Computed values

r2SCAN+rVV10 gives rutile-phase TiO2 ((101) film at +2% biaxial strain, space group P1) (remark: not checked against measurements; its symmetry isn't settled) an O contribution to the valence band maximum of 0.95, a Ti contribution to the valence band maximum of 0.05 and a relative contribution of Ti orbitals to the CB edge of 0.96.